Computed values

Task: estimate the LAK on r2SCAN geometries result for a Ga atom (bonded to 4 O at 1.84 to 1.89 Å) in a-InGaZnO (In:Ga:Zn = 1:4:1) (quenched sample no. 5, free of defects) (remark: such values missed their lab check; a learned potential made the glass).
Answer: ⁷¹Ga C_Q -12.6 MHz

Task: estimate the r²SCAN result for a Ga atom (neighbours O at 1.87, 1.90, 1.93 and 2.06 Å; H at 1.75 Å; nearest metal In at 3.17 Å; 1.75 Å from the defect) at an O vacancy holding two H (charge +2; as one H on metal and a hydroxyl; the missing O was bonded to 1 In and 2 Ga; nearest metals Ga at 1.8 Å, Ga at 2.0 Å, In at 2.6 Å, In at 3.3 Å and In at 3.3 Å) in a-In-Ga-O (cation ratio In:Ga = 2:1) (remark: such values missed their lab check; a learned potential made the glass; includes a lasting rearrangement of the glass).
Answer: ⁷¹Ga C_Q 23.4 MHz and asymmetry parameter η of the electric field gradient tensor 0.63

Q: What does LAK on r2SCAN geometries give for a Ga atom (neighbours O at 1.87, 1.89 and 1.92 Å; H at 1.68 and 1.79 Å; nearest metal Ga at 3.15 Å; 1.59 Å from the defect) at an O vacancy holding two H (charge 0; as two H on metals; the missing O was bonded to 2 In and 2 Ga; nearest metals Ga at 1.6 Å, Ga at 1.9 Å, In at 2.9 Å, In at 3.4 Å and In at 3.5 Å) in amorphous In-Ga-Zn oxide (In:Ga:Zn = 3:2:1) (remark: such values missed their lab check; a learned potential made the glass; includes a lasting rearrangement of the glass)?
A: The ⁷¹Ga C_Q is -9.1 MHz and the asymmetry parameter η of the electric field gradient tensor is 0.64.

Task: estimate the LAK on r2SCAN geometries result for a Ga atom (bonded to 4 O at 1.83 to 1.84 Å) in a-InGaZnO (In:Ga:Zn = 1:2:1) (quenched sample no. 6, free of defects) (remark: such values missed their lab check; a learned potential made the glass).
Answer: ⁷¹Ga C_Q 16.3 MHz

Q: What does LAK on r2SCAN geometries give for a Ga atom (bonded to 4 O at 1.81 to 1.88 Å) in amorphous Ga2O3 (defect-free, quenched sample 6) (remark: such values missed their lab check; a learned potential made the glass)?
A: The ⁷¹Ga C_Q is 13.6 MHz.

Task: estimate the r²SCAN result for a Ga atom (bonded to 4 O; to 5 O without the defect; 2.14 Å from the defect) at an O vacancy holding one H (charge -1; as H on metal; the missing O was bonded to 1 In, 1 Ga and 2 Zn; nearest metals Zn at 1.8 Å, Zn at 1.9 Å, Ga at 2.1 Å, In at 2.4 Å and In at 3.4 Å) in amorphous In-Ga-Zn oxide (In:Ga:Zn = 2:3:1) (remark: such values missed their lab check; a learned potential made the glass; metals trap two of the electrons, and in HSE06 such forms are almost never as stable as charge +1).
Answer: ⁷¹Ga C_Q 47.4 MHz and asymmetry parameter η of the electric field gradient tensor 0.28

Q: What does r²SCAN give for a Ga atom (bonded to 5 O; to 4 O without the defect; 3.80 Å from the defect) at an O vacancy with one H 2.0 Å away (charge -1; as H on metal; the missing O was bonded to 3 Ga; the metals nearest to the vacant site are Ga at 1.2 Å, Ga at 1.5 Å, Ga at 2.9 Å, Ga at 3.3 Å and Ga at 3.5 Å) in a-Ga-Zn-O (cation ratio Ga:Zn = 5:1) (remark: such values missed their lab check; a learned potential made the glass; metals trap two of the electrons; includes a lasting rearrangement of the glass)?
A: The ⁷¹Ga C_Q is 17.8 MHz and the asymmetry parameter η of the electric field gradient tensor is 0.48.

Task: estimate the HSE06 on r2SCAN geometries result for a Ga atom (bonded to 6 O; to 5 O without the defect; 3.04 Å from the defect) at an O vacancy (charge +2; the missing O was bonded to 1 In and 2 Ga; nearest metals Ga at 1.7 Å, Ga at 2.0 Å, In at 2.5 Å, Ga at 3.0 Å and Ga at 3.0 Å) in a-In-Ga-O (cation ratio In:Ga = 1:2) (remark: such values missed their lab check; a learned potential made the glass).
Answer: ⁷¹Ga C_Q 22.5 MHz

Task: estimate the LAK on r2SCAN geometries result for a Ga atom (bonded to 4 O at 1.86 to 1.90 Å) in amorphous Ga-Zn oxide (Ga:Zn = 2:1) (defect-free, quenched sample 8) (remark: such values missed their lab check; a learned potential made the glass).
Answer: ⁷¹Ga C_Q 18.0 MHz

Task: estimate the HSE06 on r2SCAN geometries result for a Ga atom (bonded to 5 O; to 4 O without the defect; 2.72 Å from the defect) at interstitial H (charge -1; as a hydroxyl; nearest metals Ga at 2.4 Å, Ga at 2.5 Å, Ga at 2.5 Å, Ga at 2.7 Å and Ga at 2.8 Å) in a-In-Ga-O (cation ratio In:Ga = 1:5) (remark: such values missed their lab check; a learned potential made the glass; metals trap two of the electrons, and in HSE06 such forms are almost never as stable as charge +1; the sign means little, as η is near 1).
Answer: ⁷¹Ga C_Q -17.2 MHz

Q: What does r²SCAN give for a Ga atom (bonded to 4 O; 3.48 Å from the defect) at an O vacancy (charge 0; the missing O was bonded to 2 Ga and 1 Zn; nearest metals Ga at 1.5 Å, Ga at 1.7 Å, Zn at 2.5 Å, Ga at 3.5 Å and Ga at 3.8 Å) in a-Ga-Zn-O (cation ratio Ga:Zn = 1:1) (remark: such values missed their lab check; a learned potential made the glass)?
A: The ⁷¹Ga C_Q is 11.6 MHz and the asymmetry parameter η of the electric field gradient tensor is 0.54.

Q: What does LAK on r2SCAN geometries give for a Ga atom (bonded to 4 O; to 5 O without the defect; 1.95 Å from the defect) at an O vacancy (charge +2; the missing O was bonded to 1 In and 2 Ga; nearest metals Ga at 2.0 Å, In at 2.1 Å, In at 2.8 Å, Ga at 3.0 Å and Ga at 3.1 Å) in amorphous InGaZnO4 cooled from the melt at 270 K/ps (remark: such values missed their lab check; a learned potential made the glass)?
A: The ⁷¹Ga C_Q is -20.0 MHz.

Q: What does r2SCAN with semicore states give for a Ga atom (bonded to 4 O at 1.85 to 1.87 Å) in amorphous In-Ga-Zn oxide (In:Ga:Zn = 1:1:2) (defect-free, quenched sample 7) (remark: such values missed their lab check; a learned potential made the glass)?
A: The ⁷¹Ga C_Q is -7.2 MHz.

Task: estimate the LAK on r2SCAN geometries result for a Ga atom (bonded to 5 O at 1.87 to 2.01 Å) in a-InGaZnO (In:Ga:Zn = 1:3:2) (quenched sample no. 6, free of defects) (remark: such values missed their lab check; a learned potential made the glass).
Answer: ⁷¹Ga C_Q 9.2 MHz

Task: estimate the r²SCAN result for a Ga atom (bonded to 4 O; 3.30 Å from the defect) at an O vacancy holding one H (charge +1; as H on metal; the missing O was bonded to 1 Ga and 3 Zn; nearest metals Ga at 1.8 Å, Zn at 2.0 Å, Zn at 2.3 Å, Zn at 2.8 Å and Ga at 3.4 Å) in a-InGaZnO (In:Ga:Zn = 1:3:6) (remark: such values missed their lab check; a learned potential made the glass).
Answer: ⁷¹Ga C_Q 14.9 MHz and asymmetry parameter η of the electric field gradient tensor 0.32

Q: What does r²SCAN give for a Ga atom (bonded to 4 O; 3.81 Å from the defect) at an O vacancy (charge +2; the missing O was bonded to 3 Ga; nearest metals Ga at 2.0 Å, Ga at 2.2 Å, Ga at 2.3 Å, Ga at 3.2 Å and In at 3.5 Å) in a-In-Ga-O (cation ratio In:Ga = 1:1) (remark: such values missed their lab check; a learned potential made the glass)?
A: The ⁷¹Ga C_Q is -10.6 MHz and the asymmetry parameter η of the electric field gradient tensor is 0.82.